DFT results

Calculations on NiRhFe (I4mm) with DFT-PBEsol yield a longitudinal speed of sound in a polycrystal of 5.862 km/s, a transverse speed of sound in a polycrystal of 3.147 km/s and an elastic Debye temperature of 459.4 K.